Calculations on an Rh atom inserted into amorphous MgSiO$_{3}$ (in the -1 charge state, mean over the most stable site of each cell) with r²SCAN (remark: this method missed its lab check; a learned potential made the glass) yield a nearest-neighbor distance of Rh of 2.04 angstrom.
With r²SCAN, we obtain for an extra Rh atom in amorphous La2Si2O7 (charge -1, mean over cells' lowest sites) (remark: this method missed its lab check; a learned potential made the glass) a nearest-neighbor distance of Rh of 2.04 angstrom.